- ordered Hf₀.₅Zr₀.₅O₂ [P2₁, monoclinic], tungsten interstitial (Wᵢ), alloy with ordered site occupancies: DD-RSH-CAM (remark: this charge state isn't settled) r_min(W–O), charge state q = +6 1.80 angstrom, r_min(W–O), charge state q = +5 1.85 angstrom, r_min(W–O), charge state q = +4 1.92 angstrom, r_min(W–O), charge state q = +2 2.03 angstrom, r_min(W–O), charge state q = +1 2.07 angstrom, r_min(W–O), charge state q = 0 2.08 angstrom